r²SCAN gives Ga<sub>2</sub>HfSc (Amm2, #38) a 3d orbital population per Sc atom (occupied states) of 1.8, a DOS-weighted average of E − E<sub>F</sub> over occupied Sc 3d states of -1.42 eV, a 5d orbital population per Hf atom (occupied states) of 3.0, a DOS-weighted average of E − E<sub>F</sub> over occupied Hf 5d states of -1.71 eV, a 4s orbital population per Ga atom (occupied states) of 1.1 and a DOS-weighted average of E − E<sub>F</sub> over occupied Ga 4s states of -6.59 eV.